Computed values

## Y2Ti2SiGe [Imma, No. 74]
vdW-DF-cx results
remark: doubtful: it includes the strain energy of another functional's geometry
formation energy referenced to the P4/nmm phases of YTiGe and YTiSi: 0.323 meV atom⁻¹